Computed values

| Formula | System | Method | Remark | Reactive adsorption energy from the gas (negative if exothermic) [eV] |
|---|---|---|---|---|
| chlorotrimethylsilane on the bare IrO₂(110) surface | coverage 0.83 per nm², reacted: split into SiC2H6Cl (on Ir and O) and CH3 (on Ir), 1 Si-C bond opened | vdW-DF2 | the same calculation in r2SCAN+rVV10 missed its lab check; the thin slab distorts; other products may be lower | -3.65 |
| B₂H₆ on the fluorinated rutile SnO₂(110) surface carrying 4.7 terminal and 4.7 bridging F atoms per nm² | coverage 0.78 per nm², reacted: split into B2H5 (on F) and H (on F), 1 B-H bond opened | r2SCAN+rVV10 | not checked against measurements; electrons probably enter the slab's conduction band, so it's sensitive to the cell and method; depends on the slab's thickness; other products may be lower | -1.20 |